Computed values

Calculations on EuIn2O4I (space group P4/mmm) with DFT-PBEsol yield a density of states within about 0.2 eV of the Fermi level of 0.528 states/eV per atom, a spin polarisation near the Fermi level of 94.14 % and a largest spin moment on one atom of 6.041 μB.
Calculations on CsAgAsCl₆ (space group C2, #5) ([001] axis strained uniaxially by +1%) with WC (remark: doubtful: the average over energy may be far from the value at the Fermi level itself, and can even change the other way) yield a density of states within about 0.2 eV of the Fermi level of 0.581 states/eV per atom.
Calculations on Cu₂Te₂S (space group C2/m, #12) ((001)-plane biaxial strain: -1.5%) with optB86b-vdW yield a density of states within about 0.2 eV of the Fermi level of 0.463 states/eV per atom.
With WC, we obtain for TaZrWSi₆ (space group Fmm2, #42) a density of states within about 0.2 eV of the Fermi level of 0.229 states/eV per atom.
With revTPSS, we obtain for dititanium carbide (Ti₂C) (space group P-3m1, #164) a density of states within about 0.2 eV of the Fermi level of 0.765 states/eV per atom and a mean Fermi velocity of 2.478 10⁵ m/s.
With DFT-PBEsol, we obtain for L12 Pd₃Au a density of states within about 0.2 eV of the Fermi level of 1.352 states/eV per atom, a Drude plasma energy (mean over directions) of 6.499 eV and a resistivity times mean free path, ρλ (mean over directions) of 6.380 10⁻¹⁶ Ω m².
With PBEsol+SOC, we obtain for Hf₂RuCu (space group Fm-3m, #225) a density of states within about 0.2 eV of the Fermi level of 0.747 states/eV per atom.
With DFT-HSE06, we obtain for gamma′-NbCo₃ a density of states within about 0.2 eV of the Fermi level of 0.384 states/eV per atom and a mean Fermi velocity of 4.445 10⁵ m/s.